- W2AlN in P63/mmc, (10-10) surface plane, 9.8 Å thick: GGA-PBE surface energy γ 2.07 J m-2